Calculations on the Lu_Y defect (14-fold site) in Y6PdIn2 (P-62m) (1 in every 18 substituted) with MS-PBEl (remark: doubtful: it includes the strain energy of another functional's geometry) yield a ΔE_sub of 0.00 eV.